Task: estimate the r2SCAN+rVV10 result for F$_6$O$_2$RuV (C2, No. 5).
Answer: cell volume per atom 12 Å^3/atom

Q: What does G0W0 with the Wannier-Mott model (from r2SCAN) give for AlSSi$_2$ (P-3m1, No. 164) (remark: estimated for the indirect exciton, with the direct one at 2.30 eV, and with the binding by the Wannier-Mott model)?
A: The computed optical band gap (G0W0-BSE) is 1.57 eV.

Q: What does the study of adsorption in BEEF-vdW (on RPBE's structures) give for the (0001) surface plane of titanium tantalum gold carbide Ti$_2$TaAu$_2$C$_2$ (R-3m, No. 166) (slab: large)?
A: The standard deviation of the hydrogen adsorption energy over the BEEF-vdW ensemble is 0.15 eV, the BEEF-vdW ensemble standard deviation of the OH adsorption energy is 0.23 eV and the BEEF-vdW error estimate for the adsorption energy of H relative to that of OH is 0.19 eV.

Q: What does r²SCAN give for the lanthanum hafnium nitride La$_3$HfN$_4$ (P2/c, No. 13)?
A: The cell volume per atom is 16 Å^3/atom.

Task: estimate the r²SCAN result for the potassium lithium tungsten oxide KLiWO$_4$ (Cc, No. 9).
Answer: cell volume per atom 17 Å^3/atom

Q: What does r²SCAN give for the (101) surface plane of titanium vanadium carbide Ti$_5$V$_4$C$_6$ (P2$_1$/m, No. 11)?
A: The E$_{surf}$ is 2.1 J/m².

Q: What does r2SCANh give for CdLi$_2$Se$_4$Si$_2$Te$_2$ (Fdd2, No. 43)?
A: The computed smallest direct gap is 3.04 eV, the computed fundamental gap including spin–orbit effects is 2.77 eV, the ρ$_{calc}$ is 4.26 g/cm³ and the energy relative to the most stable decomposition products is 30 meV atom⁻¹.

Q: What does r²SCAN give for the (110) surface of LaCuAl3 (I4mm)?
A: The E$_{surf}$ is 1.4 J/m².